formula & space group & theory & remark & result \\
\hline
BeGeP2 & I-42d & Boltzmann equation in r²SCAN & - & max-to-min anisotropy ratio of the phonon thermal conductivity at room temperature from r²SCAN BTE calculations 1.05; smallest eigenvalue of the κL tensor at room temperature (r2SCAN-BTE) 66.38 W/(m·K); mode-averaged phonon linewidth normalized by frequency at room temperature with the r2SCAN meta-GGA 0.2 %; average κL at room temperature (BTE, r2SCAN) 67.59 W/(m·K) \\
Ta2CoZn2O8 & C2/c & Boltzmann equation in r²SCAN & without scattering by spins & max-to-min anisotropy ratio of the phonon thermal conductivity at room temperature from r²SCAN BTE calculations 1.58; smallest eigenvalue of the κL tensor at room temperature (r2SCAN-BTE) 3.25 W/(m·K); average κL at room temperature (BTE, r2SCAN) 3.94 W/(m·K) \\
ordered Mg0.2Zn0.8O & P3m1 & Boltzmann equation in r²SCAN & - & max-to-min anisotropy ratio of the phonon thermal conductivity at room temperature from r²SCAN BTE calculations 1.88; smallest eigenvalue of the κL tensor at room temperature (r2SCAN-BTE) 19.11 W/(m·K); mean relative phonon linewidth at room temperature (BTE, r2SCAN) 0.82 %; isotropic average of the lattice thermal conductivity at room temperature at the r2SCAN level 30.3 W/(m·K) \\
AgTe2 & Pa-3 & Boltzmann equation in r²SCAN+rVV10 & without scattering by electrons; metallic, and in good metals electrons carry most of the heat; the lattice part leaves out scattering by electrons, so may be too high & max-to-min anisotropy ratio of the phonon thermal conductivity at room temperature from r²SCAN BTE calculations 1.00; smallest eigenvalue of the κL tensor at room temperature (r2SCAN-BTE) 0.88 W/(m·K); isotropically averaged lattice contribution to the thermal conductivity at room temperature (vdW-corrected r2SCAN) 0.88 W/(m·K) \\